Computed values

NbSe$_2$Cl$_2$, 2D form, -2% uniaxial strain in its plane, at right angles to a shortest lattice vector
functional: HSE06
transverse strain in the plane: 0.986 %

Ga4TeSeS2, nanosheet, uniaxially strained by +0.75% along a shortest lattice vector
functional: PBEsol
transverse strain in the plane: -0.186 %

ordered In$_{0.75}$Ga$_{0.25}$Te, 2D form, -1.5% uniaxial strain along a shortest lattice vector
functional: r2SCAN
transverse strain in the plane: 0.369 %